First-principles data

fluorosilicate glass (SiOF) with 7% F (modelled as Si36F8O68), reaction Si-O + H2S → Si-SH + H-O of one molecule with one Si-O bond, at one 1.63 Å bond picked for a low product, with the attacked Si bonded to 4 O, and the leaving O to 2 Si at an angle of 128° to the bond by r²SCAN+rVV10 (remark: the glass is a bond-switching model) → zero-point contribution to the precursor-state energy (referenced to the gas-phase molecule and pristine glass) 0.09 eV, ZPVE contribution to the reaction energy ΔE_r (w.r.t. the gas-phase reactant and guest-free glass) 0.13 eV
Ag substituting for Cu at the (211) twin boundary in θ-CuAl2, 2.71 solute atoms per nm² by PBEsol + Landauer transport (remark: the same calculation in r2SCAN missed its lab check on pure metals' clean boundaries; may include another fault beside the boundary; may not be converged) → change in specific resistance relative to the clean grain boundary 0.029 fΩ m², RA product 0.896 fΩ m², R̄ 46.9 %, G/A (Landauer) 0.5238 ×10¹⁵ S/m²
interstitial H atom close to the interface of amorphous HfO2 with single-layer WS2, 6.0 Å into the amorphous HfO2 from interface 1, bonded to 1 O at charge +1, bonded to 2 Hf at charge -1 by r²SCAN+rVV10 (remark: one site in one model; a metastable level in HSE06; the same calculation in HSE06 missed its lab check) → thermodynamic charge transition level ε(0/-1) relative to the valence band maximum of monolayer WS2 1.00 eV
α-cristobalite SiO2(101) with a single-silanol density of 4.9 nm⁻², band of the Si-O stretch of O bonded to Si and Sn (mixed with the Sn-O stretch of O bonded to Si and Sn; one mode per cell) at the reacting site before the step Sn-O-H* + HfCl4 → Sn-O-HfCl3* + HCl (earlier: SnCl4 binds at O-H and loses Cl as HCl, then H2O replaces the grafted group's Cl with OH, releasing HCl (three times)), 1.6 nm² cell by DFT-PBEsol (remark: such values missed their lab check in r2SCAN+rVV10) → band position (harmonic approximation) 1025 cm⁻¹
Al(N(CH3)2)(Me-amd) adsorbed on Al-terminated NiAl(100), Me-amd: N,N'-dimethylacetamidinate by RPBE//rev-vdW-DF2 (remark: the same calculation in rev-vdW-DF2 missed its lab check) → formation energy taking Al(s), CH4(g), NH3(g) and H2(g) as the reference states 5.60 eV
β-Si3N4(0001) with 6.0 NH2 and 6.0 NH per nm², band of the antisymmetric Hf-N stretch of NH2 bonded to Hf (2 modes per cell) at the reacting site before the step N-H* + N-Hf(NH2)3* → (N)2Hf(NH2)2* + NH3 (earlier: HfCl4 binds at N-H and loses Cl as HCl, then NH3 replaces the grafted group's Cl with NH2, releasing HCl (three times)), 1.5 nm² cell by r²SCAN+rVV10 (remark: such values missed their lab check in r2SCAN+rVV10; less sure, as it couples to atoms that were held) → harmonic band position averaged over modes with intensities as weights 515 cm⁻¹
reaction Ir(C2H4)2(Cp)* → Ir(cyclo[CCHCHCHCH])(C2H4)2* + H* on Ir(111) precovered with 1.2 (Cp) per nm², 1.61 nm² cell by rev-vdW-DF2 → breaking C-H bond distance at the TS 1.46 Å, TS imaginary mode frequency with a frozen slab (absolute value) 680 cm⁻¹, q_ads(TS), net Bader charge 0.03 e, ΔE_ZPE‡ for the forward reaction -0.17 eV
fluorinated monoclinic HfO2(-111), with 18.3 F per nm², ligand transfer F* + SiF2Cl2 → Cl* + SiF3Cl, which hands Cl to a top Hf atom (originally bonded to 5 F and 3 O), 1.31 nm² cell by r²SCAN+rVV10 (remark: this method missed its lab check on barriers; other bonds change too; the barrier may be largely the molecule's release from another site; the product has a lower form; the starting site has a lower form; the surface is metastable, as it has a lower form) → overall barrier height with desorption, max(E_j − E_i) for state j after state i 1.28 eV